Relaxed structures from a DFT study of Ni on Mg's site in MgO (Fm-3m)

They can include metastable forms and reference structures, such as a clean host or a free molecule. Learned potentials proposed many of the starting structures, and made any amorphous part.

A periodic cell (Mg79NiO80, charge +1, net moment 1 μB), relaxed in HSE06:
160
Lattice="4.2019 8.4039 -8.4039 8.4039 8.4039 4.2019 8.4039 -8.4039 4.2019" pbc="T T T"
Mg 4.202 6.317 -6.277
O 6.296 6.31 -6.306
Mg 8.401 6.303 -6.3
Mg 6.289 8.404 -6.278
Mg 8.401 10.505 -6.3
O 8.419 2.081 -4.203
Mg 10.502 2.103 -4.203
O 2.1 4.202 -4.202
Mg 4.2 4.203 -4.199
O 6.303 4.198 -4.203
Mg 8.404 4.2 -4.203
O 10.524 4.184 -4.204
O 4.202 6.303 -4.195
Mg 6.304 6.3 -4.195
O 8.405 6.3 -4.206
Mg 10.501 6.307 -4.204
O 6.302 8.404 -4.197
Mg 8.402 8.404 -4.202
O 10.5 8.404 -4.208
O 8.405 10.509 -4.206
Mg 10.501 10.502 -4.204
O 10.524 12.624 -4.204
Mg 6.302 0 -2.101
O 8.422 0 -2.119
Mg 10.519 0 -2.076
O 12.606 0 -2.078
O 2.092 2.094 -2.097
Mg 4.197 2.1 -2.103
O 6.302 2.096 -2.101
Mg 8.408 2.1 -2.099
O 10.512 2.094 -2.105
Mg 12.606 2.088 -2.075
O 14.699 2.095 -2.105
O 4.198 4.196 -2.095
Mg 6.302 4.199 -2.101
O 8.406 4.196 -2.107
Mg 10.505 4.198 -2.1
O 12.605 4.184 -2.119
Mg 14.705 4.2 -2.098
O 6.302 6.299 -2.101
Mg 8.404 6.299 -2.106
O 10.506 6.298 -2.107
Mg 12.604 6.307 -2.099
O 14.706 6.302 -2.1
Mg 6.302 8.404 -2.101
O 8.404 8.404 -2.108
Mg 10.505 8.404 -2.108
O 12.604 8.404 -2.102
Mg 14.701 8.404 -2.103
O 16.824 8.404 -2.082
Mg 8.404 10.51 -2.106
O 10.506 10.51 -2.107
Mg 12.604 10.502 -2.099
O 14.706 10.506 -2.1
Mg 10.505 12.611 -2.1
O 12.605 12.625 -2.119
Mg 14.705 12.609 -2.098
Mg 6.308 -2.103 0
O 8.407 -2.102 0.001
Mg 10.504 -2.103 0.008
Ni -0.001 0.001 0
O 1.945 0 0.001
Mg 4.247 0 0.001
O 6.312 0 -0.003
Mg 8.409 0 0.003
O 10.507 0 0.007
Mg 12.605 0 0.031
Mg 2.103 2.103 0.001
O 4.186 2.081 0.001
Mg 6.308 2.104 0
O 8.407 2.103 0.001
Mg 10.504 2.104 0.008
O 12.605 2.102 0.007
Mg 14.708 2.105 0.007
Mg 4.2 4.2 0.001
O 6.302 4.198 0.001
Mg 8.404 4.203 -0.003
O 10.504 4.202 0
Mg 12.604 4.202 0.003
O 14.707 4.207 -0.001
Mg 16.808 4.205 -0.001
Mg 6.301 6.3 -0.006
O 8.403 6.303 -0.007
Mg 10.504 6.301 -0.008
O 12.602 6.302 -0.001
Mg 14.7 6.301 0
O 16.822 6.324 -0.001
Mg 18.906 6.302 -0.001
Mg 8.403 8.404 -0.031
O 10.502 8.404 -0.007
Mg 12.599 8.404 -0.003
O 14.696 8.404 0.003
Mg 16.761 8.404 -0.001
O 19.064 8.404 0
Mg 10.504 10.507 -0.008
O 12.602 10.507 -0.001
Mg 14.7 10.508 0
O 4.201 -4.201 2.101
Mg 6.303 -4.204 2.098
O 8.403 -4.22 2.119
Mg 10.503 -4.206 2.1
O 6.302 -2.102 2.1
Mg 8.405 -2.097 2.1
O 10.502 -2.105 2.107
Mg 12.605 -2.105 2.107
O 4.185 0 2.082
Mg 6.308 0 2.104
O 8.405 0 2.102
Mg 10.504 0 2.108
O 12.605 0 2.109
O 6.302 2.103 2.1
Mg 8.405 2.098 2.1
O 10.502 2.106 2.107
Mg 12.605 2.106 2.107
O 14.706 2.105 2.101
O 4.201 4.202 2.101
Mg 6.303 4.205 2.098
O 8.403 4.221 2.119
Mg 10.503 4.207 2.1
O 12.602 4.209 2.107
Mg 14.706 4.206 2.101
O 16.81 4.209 2.095
O 6.309 6.31 2.105
Mg 8.403 6.317 2.075
O 10.496 6.311 2.105
Mg 12.601 6.304 2.099
O 14.706 6.309 2.101
Mg 16.812 6.304 2.103
O 18.916 6.311 2.097
O 8.403 8.404 2.078
Mg 10.489 8.404 2.076
O 12.586 8.404 2.119
O 8.403 -6.461 4.202
Mg 8.403 -4.156 4.202
O 10.484 -4.219 4.204
O 8.403 -2.096 4.202
Mg 10.507 -2.097 4.204
O 12.603 -2.104 4.206
Mg 8.403 0 4.202
O 10.508 0 4.208
Mg 12.607 0 4.202
O 14.707 0 4.197
O 8.403 2.097 4.202
Mg 10.507 2.098 4.204
O 12.603 2.105 4.206
Mg 14.705 2.105 4.196
O 16.807 2.102 4.195
Mg 8.403 4.156 4.202
O 10.484 4.22 4.204
Mg 12.604 4.205 4.203
O 14.706 4.207 4.203
Mg 16.808 4.202 4.199
Mg 10.507 6.302 4.203
O 12.59 6.324 4.203
O 8.403 6.462 4.202
Mg 12.607 -2.1 6.301
Mg 14.72 0 6.278
Mg 12.607 2.101 6.301
O 14.713 2.095 6.307
Mg 16.807 2.088 6.277

A periodic cell (Mg79NiO80, net moment 2 μB), relaxed in HSE06:
160
Lattice="4.2019 8.4039 -8.4039 8.4039 8.4039 4.2019 8.4039 -8.4039 4.2019" pbc="T T T"
Mg 4.201 6.308 -6.308
O 6.3 6.305 -6.305
Mg 6.297 8.404 -6.308
O 8.403 2.101 -4.202
Mg 10.509 2.096 -4.202
O 2.1 4.202 -4.202
Mg 4.201 4.203 -4.202
O 6.302 4.203 -4.202
Mg 8.404 4.202 -4.202
O 10.505 4.202 -4.202
O 4.201 6.304 -4.202
Mg 6.302 6.304 -4.203
O 8.403 6.303 -4.203
Mg 10.503 6.304 -4.202
O 6.301 8.404 -4.202
Mg 8.402 8.404 -4.204
O 10.504 8.404 -4.202
O 8.403 10.505 -4.203
Mg 10.503 10.505 -4.202
O 10.505 12.606 -4.202
Mg 6.302 0 -2.101
O 8.404 0 -2.102
Mg 10.51 0.001 -2.106
O 12.605 0 -2.093
O 2.098 2.1 -2.099
Mg 4.2 2.101 -2.1
O 6.302 2.101 -2.101
Mg 8.404 2.101 -2.102
O 10.506 2.1 -2.103
Mg 12.605 2.096 -2.106
O 14.705 2.1 -2.103
O 4.201 4.202 -2.101
Mg 6.302 4.202 -2.101
O 8.404 4.202 -2.101
Mg 10.505 4.202 -2.102
O 12.605 4.202 -2.102
Mg 14.705 4.202 -2.102
O 6.302 6.303 -2.101
Mg 8.403 6.302 -2.102
O 10.504 6.303 -2.101
Mg 12.605 6.304 -2.1
O 14.706 6.303 -2.101
Mg 16.808 6.304 -2.1
Mg 6.302 8.404 -2.101
O 8.403 8.404 -2.103
Mg 10.504 8.404 -2.102
O 12.605 8.404 -2.1
Mg 14.705 8.404 -2.101
O 16.807 8.404 -2.1
Mg 8.403 10.506 -2.102
O 10.504 10.505 -2.101
Mg 12.605 10.505 -2.1
O 14.706 10.505 -2.101
Mg 10.505 12.607 -2.102
O 12.605 12.606 -2.102
Mg 14.706 12.607 -2.101
Mg 6.303 -2.102 0
O 8.404 -2.101 -0.001
Mg 10.505 -2.1 0
Ni -0.001 0.001 0
O 2.108 0.001 0
Mg 4.209 0.001 0
O 6.304 0 0
Mg 8.405 0 -0.001
O 10.506 0 0
Mg 12.605 0 0.007
Mg 2.095 2.096 0
O 4.201 2.101 0
Mg 6.303 2.102 0
O 8.404 2.101 -0.001
Mg 10.505 2.101 -0.001
O 12.605 2.101 0
Mg 14.705 2.101 -0.001
Mg 4.201 4.201 0.001
O 6.303 4.203 0
Mg 8.404 4.203 0.001
O 10.504 4.202 0
Mg 12.605 4.201 -0.001
O 14.706 4.202 0
Mg 16.808 4.203 0
Mg 6.303 6.304 0.001
O 8.403 6.304 0
Mg 10.503 6.304 0.001
O 12.604 6.303 0.001
Mg 14.705 6.303 0
O 16.807 6.304 0
Mg 18.913 6.309 0
Mg 8.403 8.404 -0.007
O 10.503 8.404 0
Mg 12.603 8.404 0.001
O 14.704 8.404 0
Mg 16.8 8.404 0
O 18.9 8.404 0
Mg 10.503 10.505 0.001
O 12.604 10.505 0.001
Mg 14.705 10.506 0
O 4.201 -4.201 2.101
Mg 6.303 -4.202 2.102
O 8.403 -4.202 2.102
Mg 10.504 -4.202 2.102
Mg 4.201 -2.1 2.1
O 6.303 -2.1 2.101
Mg 8.404 -2.1 2.1
O 10.505 -2.1 2.101
Mg 12.605 -2.101 2.102
O 4.201 0 2.1
Mg 6.303 0 2.101
O 8.404 0 2.101
Mg 10.504 0 2.102
O 12.606 0 2.103
Mg 4.2 2.101 2.1
O 6.303 2.101 2.101
Mg 8.404 2.101 2.1
O 10.505 2.101 2.101
Mg 12.605 2.102 2.102
O 14.706 2.101 2.101
O 4.201 4.202 2.101
Mg 6.303 4.203 2.102
O 8.403 4.202 2.102
Mg 10.504 4.203 2.102
O 12.605 4.203 2.101
Mg 14.706 4.202 2.101
O 16.808 4.203 2.101
O 6.304 6.305 2.103
Mg 8.403 6.309 2.107
O 10.502 6.305 2.103
Mg 12.604 6.304 2.102
O 14.706 6.303 2.101
Mg 16.808 6.304 2.1
O 18.91 6.305 2.099
O 8.403 8.404 2.094
Mg 10.499 8.405 2.106
O 12.605 8.404 2.102
O 8.403 -6.295 4.202
Mg 8.403 -4.194 4.202
O 10.503 -4.202 4.202
O 8.403 -2.099 4.202
Mg 10.505 -2.1 4.203
O 12.606 -2.101 4.203
Mg 8.403 0 4.202
O 10.505 0 4.203
Mg 12.607 0 4.204
O 14.707 0 4.203
O 8.403 2.1 4.202
Mg 10.505 2.101 4.203
O 12.606 2.102 4.203
Mg 14.707 2.101 4.203
O 16.807 2.101 4.202
Mg 8.403 4.195 4.202
O 10.503 4.202 4.202
Mg 12.605 4.203 4.202
O 14.706 4.202 4.202
Mg 16.808 4.201 4.203
O 8.403 6.295 4.202
Mg 10.499 6.309 4.202
O 12.605 6.304 4.202
Mg 14.712 0 6.309
Mg 12.606 2.101 6.304
O 14.708 2.1 6.305
Mg 16.807 2.096 6.308

A periodic cell (Mg79NiO80, charge -1, net moment 1 μB), relaxed in HSE06:
160
Lattice="4.2019 8.4039 -8.4039 8.4039 8.4039 4.2019 8.4039 -8.4039 4.2019" pbc="T T T"
Mg 4.202 6.322 -6.337
O 6.299 6.3 -6.303
Mg 6.266 8.404 -6.324
O 8.403 8.404 -6.299
O 8.402 2.107 -4.202
Mg 10.547 2.089 -4.202
O 2.1 4.202 -4.202
Mg 4.2 4.202 -4.203
O 6.304 4.201 -4.201
Mg 8.406 4.201 -4.204
O 10.49 4.228 -4.202
O 4.202 6.291 -4.19
Mg 6.295 6.305 -4.206
O 8.397 6.306 -4.203
Mg 10.495 6.309 -4.204
O 6.309 8.404 -4.19
Mg 8.393 8.404 -4.207
O 10.502 8.404 -4.202
O 8.397 10.503 -4.203
Mg 10.495 10.5 -4.204
O 10.49 12.581 -4.202
Mg 6.302 0 -2.101
O 8.401 0 -2.099
Mg 10.541 0 -2.123
O 2.097 2.105 -2.1
Mg 4.193 2.098 -2.094
O 6.302 2.101 -2.101
Mg 8.412 2.098 -2.108
O 10.508 2.105 -2.102
Mg 12.605 2.083 -2.135
O 14.703 2.105 -2.101
O 4.201 4.2 -2.1
Mg 6.302 4.2 -2.101
O 8.403 4.2 -2.102
Mg 10.51 4.204 -2.105
O 12.606 4.228 -2.085
Mg 14.701 4.205 -2.105
O 6.302 6.3 -2.101
Mg 8.402 6.299 -2.103
O 10.503 6.308 -2.102
Mg 12.605 6.309 -2.092
O 14.708 6.31 -2.098
Mg 16.816 6.307 -2.094
Mg 6.302 8.404 -2.101
O 8.404 8.404 -2.105
Mg 10.504 8.404 -2.1
O 12.608 8.404 -2.1
Mg 14.711 8.404 -2.098
Mg 8.402 10.51 -2.103
O 10.503 10.5 -2.102
Mg 12.605 10.5 -2.092
O 14.708 10.499 -2.098
Mg 16.816 10.502 -2.095
Mg 10.51 12.605 -2.105
O 12.606 12.581 -2.085
Mg 14.701 12.604 -2.105
O 12.605 0 -1.986
Mg 6.301 -2.101 -0.002
O 8.404 -2.096 -0.006
Mg 10.512 -2.098 -0.005
Ni 0 0.001 0.001
O 2.157 0 0
Mg 4.199 0 0
O 6.302 0 -0.001
Mg 8.409 0 -0.009
O 10.496 0 0.011
Mg 12.605 0 0.019
Mg 2.058 2.089 0
O 4.203 2.107 0
Mg 6.301 2.102 -0.002
O 8.404 2.097 -0.006
Mg 10.512 2.099 -0.005
O 12.605 2.114 0.012
Mg 14.698 2.1 -0.004
Mg 4.198 4.201 0.002
O 6.301 4.201 -0.001
Mg 8.405 4.202 0.001
O 10.504 4.202 0
Mg 12.604 4.203 -0.001
O 14.708 4.204 0.001
Mg 16.81 4.204 -0.002
Mg 6.31 6.305 0.005
O 8.403 6.291 -0.012
Mg 10.497 6.306 0.005
O 12.605 6.307 0.006
Mg 14.708 6.303 0.002
O 16.806 6.298 0
Mg 18.951 6.316 0
Mg 8.404 8.404 -0.019
O 10.513 8.404 -0.011
Mg 12.6 8.404 0.009
O 14.707 8.404 0.001
Mg 16.81 8.404 0
O 18.851 8.404 0
Mg 10.497 10.503 0.005
O 12.605 10.501 0.006
Mg 14.708 10.506 0.002
O 8.403 8.404 1.986
O 4.201 -4.201 2.101
Mg 6.307 -4.199 2.105
O 8.403 -4.176 2.085
Mg 10.499 -4.2 2.105
Mg 4.192 -2.097 2.095
O 6.3 -2.094 2.098
Mg 8.404 -2.095 2.092
O 10.506 -2.095 2.102
Mg 12.607 -2.105 2.103
Mg 6.298 0 2.098
O 8.401 0 2.1
Mg 10.505 0 2.1
O 12.605 0 2.105
Mg 4.192 2.098 2.095
O 6.3 2.095 2.098
Mg 8.404 2.096 2.092
O 10.506 2.096 2.102
Mg 12.607 2.106 2.103
O 14.706 2.105 2.101
O 4.201 4.202 2.101
Mg 6.307 4.2 2.105
O 8.403 4.177 2.085
Mg 10.499 4.201 2.105
O 12.605 4.205 2.102
Mg 14.706 4.204 2.101
O 16.807 4.205 2.1
O 6.306 6.3 2.102
Mg 8.403 6.322 2.136
O 10.501 6.3 2.102
Mg 12.597 6.307 2.108
O 14.706 6.304 2.101
Mg 16.816 6.307 2.094
O 18.912 6.3 2.1
Mg 10.468 8.404 2.123
O 12.608 8.404 2.099
O 8.403 -6.13 4.202
Mg 8.403 -4.156 4.202
O 10.519 -4.176 4.203
O 8.403 -2.085 4.202
Mg 10.513 -2.095 4.204
O 12.612 -2.098 4.204
Mg 8.403 0 4.202
O 10.507 0 4.202
Mg 12.616 0 4.207
O 14.7 0 4.19
O 8.403 2.086 4.202
Mg 10.513 2.096 4.204
O 12.612 2.099 4.204
Mg 14.714 2.1 4.206
O 16.807 2.114 4.19
Mg 8.403 4.157 4.202
O 10.519 4.177 4.203
Mg 12.602 4.204 4.204
O 14.705 4.204 4.201
Mg 16.809 4.203 4.203
O 8.403 6.131 4.202
Mg 10.462 6.316 4.202
O 12.607 6.298 4.202
O 12.605 0 6.299
Mg 14.743 0 6.325
O 14.71 2.105 6.304
Mg 16.807 2.083 6.337

A periodic cell (Mg79NiO80, charge +1, net moment 1 μB), relaxed in DD-r2SCAN (33.3% exact exchange):
160
Lattice="4.1658 8.3316 -8.3316 8.3316 8.3316 4.1658 8.3316 -8.3316 4.1658" pbc="T T T"
O 6.241 6.255 -6.252
Mg 8.329 6.249 -6.246
Mg 4.166 6.261 -6.221
Mg 6.236 8.332 -6.221
Mg 8.329 10.415 -6.246
O 8.346 2.063 -4.166
Mg 10.409 2.086 -4.166
O 10.432 4.149 -4.167
O 2.082 4.166 -4.165
Mg 4.164 4.166 -4.162
O 6.249 4.162 -4.167
Mg 8.332 4.163 -4.166
O 4.165 6.248 -4.158
Mg 6.25 6.245 -4.159
O 8.333 6.245 -4.169
Mg 10.412 6.252 -4.167
O 6.247 8.332 -4.161
Mg 8.33 8.332 -4.165
O 10.41 8.332 -4.171
O 8.333 10.418 -4.169
Mg 10.412 10.411 -4.167
O 10.432 12.515 -4.167
Mg 6.248 0 -2.082
O 8.349 0 -2.099
Mg 10.427 0 -2.056
O 12.497 0 -2.063
O 2.074 2.075 -2.078
Mg 4.162 2.082 -2.085
O 6.248 2.077 -2.082
Mg 8.335 2.082 -2.08
O 10.422 2.075 -2.087
Mg 12.497 2.071 -2.055
O 14.573 2.076 -2.086
O 12.497 4.148 -2.099
O 4.162 4.16 -2.077
Mg 6.248 4.163 -2.082
O 8.334 4.16 -2.088
Mg 10.415 4.162 -2.081
Mg 14.579 4.164 -2.079
O 6.248 6.245 -2.082
Mg 8.332 6.245 -2.088
O 10.416 6.244 -2.088
O 14.58 6.247 -2.081
Mg 12.496 6.252 -2.082
Mg 6.248 8.332 -2.082
O 8.332 8.332 -2.089
Mg 10.414 8.332 -2.089
O 12.495 8.332 -2.084
Mg 14.575 8.332 -2.085
O 16.679 8.332 -2.065
Mg 8.332 10.418 -2.088
O 10.416 10.419 -2.088
Mg 12.496 10.412 -2.082
O 14.58 10.416 -2.081
Mg 10.415 12.501 -2.081
O 12.497 12.515 -2.099
Mg 14.579 12.499 -2.079
Mg 6.253 -2.085 0.001
O 8.334 -2.084 0.002
Mg 10.414 -2.085 0.009
Ni -0.001 0 0
O 1.931 0 0.001
Mg 4.206 0 0.001
O 6.257 0 -0.002
Mg 8.336 0 0.004
O 10.416 0 0.008
Mg 12.497 0 0.028
Mg 2.087 2.086 0.001
O 4.15 2.063 0.001
Mg 6.253 2.085 0.001
O 8.334 2.084 0.002
Mg 10.414 2.085 0.009
O 12.497 2.084 0.008
Mg 14.581 2.086 0.007
Mg 4.164 4.163 0.001
O 6.247 4.162 0.002
Mg 8.332 4.166 -0.003
O 10.414 4.166 0
Mg 12.496 4.166 0.004
O 14.58 4.17 -0.001
Mg 16.663 4.168 0
Mg 6.246 6.245 -0.006
O 8.331 6.248 -0.007
Mg 10.414 6.247 -0.008
O 12.494 6.247 -0.001
Mg 14.575 6.247 0
Mg 18.741 6.245 0
O 16.677 6.268 0
Mg 8.331 8.332 -0.027
O 10.412 8.332 -0.007
Mg 12.492 8.332 -0.003
O 14.571 8.332 0.003
Mg 16.622 8.332 0
O 18.897 8.332 0
Mg 10.414 10.417 -0.008
O 12.494 10.416 -0.001
Mg 14.575 10.416 0
O 4.165 -4.166 2.083
Mg 6.249 -4.168 2.08
O 8.331 -4.184 2.1
Mg 10.413 -4.169 2.082
O 6.248 -2.084 2.082
Mg 8.332 -2.08 2.082
O 10.412 -2.088 2.089
Mg 12.496 -2.086 2.088
O 4.149 0 2.065
Mg 6.253 0 2.086
O 8.332 0 2.084
Mg 10.413 0 2.09
O 12.496 0 2.09
O 6.248 2.084 2.082
Mg 8.332 2.08 2.082
O 10.412 2.088 2.089
Mg 12.496 2.086 2.088
O 14.58 2.087 2.083
O 4.165 4.166 2.083
Mg 6.249 4.168 2.08
O 8.331 4.184 2.1
Mg 10.413 4.17 2.082
O 12.494 4.172 2.089
Mg 14.58 4.169 2.083
O 16.666 4.172 2.078
Mg 12.493 6.25 2.081
Mg 16.666 6.25 2.086
O 6.255 6.255 2.087
Mg 8.331 6.261 2.056
O 10.406 6.257 2.088
O 14.58 6.254 2.083
O 18.753 6.257 2.079
O 8.33 8.332 2.064
Mg 10.4 8.332 2.056
O 12.478 8.332 2.1
O 8.331 -6.402 4.166
O 10.395 -4.183 4.168
Mg 8.331 -4.125 4.166
O 8.331 -2.08 4.166
Mg 10.416 -2.08 4.168
O 12.495 -2.086 4.17
Mg 8.331 0 4.166
O 10.418 0 4.172
Mg 12.498 0 4.166
O 14.58 0 4.161
O 8.331 2.08 4.166
Mg 10.416 2.08 4.168
O 12.495 2.087 4.17
Mg 14.578 2.086 4.159
O 16.662 2.084 4.159
Mg 8.331 4.125 4.166
O 10.395 4.183 4.168
Mg 12.496 4.168 4.167
O 14.579 4.17 4.168
Mg 16.663 4.166 4.163
Mg 10.418 6.245 4.167
O 12.482 6.268 4.167
O 8.331 6.403 4.166
Mg 12.498 -2.083 6.246
Mg 14.591 0 6.222
Mg 12.498 2.083 6.246
Mg 16.662 2.071 6.222
O 14.586 2.076 6.253

A periodic cell (Mg79NiO80, net moment 2 μB), relaxed in DD-r2SCAN (33.3% exact exchange):
160
Lattice="4.1658 8.3316 -8.3316 8.3316 8.3316 4.1658 8.3316 -8.3316 4.1658" pbc="T T T"
Mg 4.165 6.252 -6.252
Mg 6.244 8.332 -6.252
O 6.247 6.25 -6.25
O 8.331 2.083 -4.165
Mg 10.418 2.079 -4.165
O 2.082 4.166 -4.165
Mg 4.165 4.166 -4.166
O 6.248 4.166 -4.166
Mg 8.331 4.165 -4.166
O 10.414 4.166 -4.165
O 4.165 6.249 -4.165
Mg 6.247 6.249 -4.166
O 8.33 6.249 -4.166
Mg 10.413 6.249 -4.166
O 6.247 8.332 -4.165
Mg 8.33 8.332 -4.166
O 10.414 8.332 -4.166
O 8.33 10.415 -4.166
Mg 10.413 10.414 -4.166
O 10.414 12.497 -4.165
Mg 6.248 0 -2.082
O 8.331 0 -2.083
Mg 10.418 0 -2.086
O 12.497 0 -2.074
O 2.081 2.082 -2.081
Mg 4.164 2.083 -2.082
O 6.248 2.083 -2.082
Mg 8.332 2.083 -2.083
O 10.415 2.082 -2.084
Mg 12.497 2.079 -2.086
O 14.578 2.082 -2.084
O 4.165 4.165 -2.082
Mg 6.248 4.166 -2.082
O 8.331 4.165 -2.083
Mg 10.414 4.165 -2.083
O 12.497 4.166 -2.083
Mg 14.579 4.165 -2.083
O 6.248 6.249 -2.082
Mg 8.331 6.248 -2.083
O 10.414 6.249 -2.083
Mg 12.496 6.249 -2.082
O 14.579 6.249 -2.082
Mg 16.663 6.249 -2.082
Mg 6.248 8.332 -2.082
O 8.331 8.332 -2.084
Mg 10.414 8.332 -2.083
O 12.496 8.332 -2.082
Mg 14.579 8.332 -2.082
O 16.662 8.332 -2.082
Mg 8.331 10.415 -2.083
O 10.414 10.414 -2.083
Mg 12.496 10.414 -2.082
O 14.579 10.414 -2.082
Mg 16.663 10.414 -2.082
Mg 10.414 12.498 -2.083
O 12.497 12.497 -2.083
Mg 14.579 12.498 -2.083
Mg 6.249 -2.084 0
O 8.332 -2.083 0
Mg 10.415 -2.082 0
Ni -0.001 0 0
O 2.091 0 0
Mg 4.171 0 0.001
O 6.249 0 0
Mg 8.332 0 0
O 10.414 0 0.001
Mg 12.497 0 0.006
Mg 2.079 2.079 0
O 4.165 2.083 0.001
Mg 6.249 2.084 0
O 8.332 2.083 0
Mg 10.415 2.083 0
O 12.497 2.083 0.001
Mg 14.579 2.083 0
Mg 4.165 4.165 0.001
O 6.248 4.166 0.001
Mg 8.331 4.167 0.001
O 10.414 4.166 0.001
Mg 12.496 4.165 0
O 14.579 4.166 0
Mg 16.663 4.167 0
Mg 6.249 6.249 0.001
O 8.331 6.249 0
Mg 10.413 6.249 0.001
O 12.496 6.249 0.001
Mg 14.579 6.248 0.001
O 16.662 6.249 0.001
Mg 18.749 6.252 0.001
Mg 8.331 8.332 -0.005
O 10.413 8.332 0
Mg 12.495 8.332 0.002
O 14.578 8.332 0.001
Mg 16.657 8.332 0.001
O 18.737 8.332 0.001
Mg 10.413 10.414 0.001
O 12.496 10.415 0.001
Mg 14.579 10.415 0.001
O 4.165 -4.166 2.083
Mg 6.249 -4.166 2.084
O 8.331 -4.166 2.084
Mg 10.413 -4.166 2.084
Mg 4.165 -2.082 2.083
O 6.248 -2.083 2.083
Mg 8.331 -2.082 2.083
O 10.414 -2.083 2.084
Mg 12.497 -2.084 2.084
O 4.165 0 2.083
Mg 6.249 0 2.084
O 8.331 0 2.083
Mg 10.414 0 2.084
O 12.497 0 2.085
Mg 4.165 2.083 2.083
O 6.248 2.083 2.083
Mg 8.331 2.083 2.083
O 10.414 2.083 2.084
Mg 12.497 2.084 2.084
O 14.58 2.083 2.083
O 4.165 4.166 2.083
Mg 6.249 4.166 2.084
O 8.331 4.166 2.084
Mg 10.413 4.166 2.084
O 12.496 4.166 2.084
Mg 14.58 4.166 2.083
O 16.663 4.166 2.083
Mg 12.496 6.249 2.084
O 14.58 6.249 2.083
Mg 16.663 6.249 2.083
O 6.25 6.25 2.085
Mg 8.331 6.252 2.087
O 10.412 6.25 2.085
O 18.747 6.25 2.082
O 8.331 8.332 2.075
Mg 10.41 8.332 2.087
O 12.497 8.332 2.084
O 8.331 -6.24 4.166
Mg 8.331 -4.16 4.166
O 10.413 -4.166 4.166
O 8.331 -2.082 4.166
Mg 10.415 -2.082 4.167
O 12.497 -2.083 4.167
Mg 8.331 0 4.166
O 10.414 0 4.167
Mg 12.498 0 4.168
O 14.58 0 4.166
O 8.331 2.082 4.166
Mg 10.415 2.083 4.167
O 12.497 2.083 4.167
Mg 14.58 2.083 4.167
O 16.663 2.083 4.166
Mg 8.331 4.16 4.166
O 10.413 4.166 4.166
Mg 12.496 4.167 4.167
O 14.58 4.166 4.167
Mg 16.663 4.165 4.167
O 8.331 6.24 4.166
O 12.497 6.249 4.166
Mg 10.41 6.252 4.166
Mg 14.583 0 6.253
O 14.581 2.082 6.251
Mg 16.662 2.079 6.253
